DFT results

According to r2SCAN, tetragonal Mo6IrCu (P4/mmm) has a near-Fermi-level density of states (DOS, window half-width ≈ 0.4 eV) of 0.788 states/eV per atom.